Hf₃ZrAu₂ in P4mm, tetragonal by r2SCAN -> density of electronic states at εF 0.33 per eV per atom
Ba₅Ga₃ in I4/mcm, tetragonal by r2SCAN -> density of electronic states at εF 0.99 per eV per atom
Ba₂AgAu₄In₃ in P4̄m2, tetragonal by r2SCAN -> density of electronic states at εF 0.50 per eV per atom
Mg₄NiZn₃ in P4/mmm, tetragonal by r2SCAN -> density of electronic states at εF 0.33 per eV per atom